Computed values

With HSE06 on r²SCAN geometries, we obtain for an H atom (neighbours Ga at 1.61 Å (which has 3 O), Zn at 2.02 Å (2 O); nearest O at 2.74 and 2.76 Å) at an O vacancy holding one H (charge -1; as H on metal; the missing O was bonded to 1 Ga and 2 Zn; nearest metals Ga at 1.7 Å, Zn at 1.9 Å, Zn at 2.1 Å, Ga at 3.2 Å and Ga at 3.6 Å) in InGaZnO$_4$ with an amorphous structure (remark: such values missed their lab check, which had only other elements; a learned potential made the glass; it may ionize in a larger cell; metals trap two of the electrons, and in HSE06 such forms are almost never as stable as charge +1) a quadrupole coupling C_Q of ²H of 0.062 MHz and a field-gradient asymmetry η of 0.17.
Calculations on an H atom (of a hydroxyl; nearest O at 0.978 and 1.95 Å; its O has Zn at 2.02 Å (which has 4 O), In at 2.12 Å (5 O)) at interstitial H (charge +1; as a hydroxyl; nearest metals Zn at 2.4 Å, In at 2.4 Å, Zn at 2.6 Å, Ga at 2.7 Å and Zn at 2.9 Å) in amorphous In-Ga-Zn-O (In:Ga:Zn = 2:2:1) with r2SCAN meta-GGA (remark: such values missed their lab check, which had only other elements; a learned potential made the glass) yield a quadrupole coupling C_Q of ²H of 0.254 MHz and a field-gradient asymmetry η of 0.12.
Calculations on an H atom (neighbours Zn at 1.71 Å (which has 3 O), In at 1.90 Å (5 O); nearest O at 2.58 and 2.63 Å) at interstitial H (charge -1; as H on metal; nearest metals Zn at 1.7 Å, In at 1.9 Å, In at 2.9 Å, Zn at 3.1 Å and In at 3.5 Å) in amorphous In-Ga-Zn oxide (In:Ga:Zn = 5:1:3) with HSE06 on r²SCAN geometries (remark: such values missed their lab check, which had only other elements; a learned potential made the glass; usually not the lowest form at this charge; includes a lasting rearrangement of the glass) yield a quadrupole coupling C_Q of ²H of 0.055 MHz and a field-gradient asymmetry η of 0.43.
With r2SCAN meta-GGA, we obtain for an H atom (neighbours Zn at 1.65 Å (which has 3 O), Zn at 1.66 Å (4 O), Ga at 2.18 Å (3 O); nearest O at 2.54 and 2.58 Å) at an O vacancy holding one H (charge -1; as H on metal; the missing O was bonded to 2 Ga and 1 Zn; nearest metals Ga at 1.6 Å, Ga at 1.7 Å, Zn at 2.1 Å, Zn at 2.6 Å and Zn at 3.5 Å) in Ga-Zn-O in the amorphous phase (Ga:Zn at. ratio 1:2) (remark: such values missed their lab check, which had only other elements; a learned potential made the glass; metals trap two of the electrons, and in HSE06 such forms are almost never as stable as charge +1) a quadrupole coupling C_Q of ²H of -0.051 MHz and a field-gradient asymmetry η of 0.76.